KPF6 (R-3)
functional: r²SCAN
bulk modulus: 22 GPa
experiment: KPF6 (phase not stated): bulk modulus 15 GPa

Sr2YNbO6 (P21/c)
functional: r²SCAN
bulk modulus: 147 GPa